Calculated properties

| Compound | Case | Method | Remark | Surface stress along the cell's 4.75 Å edge (positive if tensile) [N/m] | Surface stress perpendicular to the cell's 4.75 Å edge (positive if tensile) [N/m] | Magnitude of the shear surface stress along the cell's 4.75 Å edge [N/m] |
|---|---|---|---|---|---|---|
| a free-standing (0001) film of 8 cation layers cut from α (corundum, R-3c) Al2O3 | indexed on a 4.8 × 4.8 × 13.0 Å cell, with 1 HCl taken up on each face per 20 Å² cell | r²SCAN+rVV10 | not checked against measurements | -1.67 | -2.83 | 0.30 |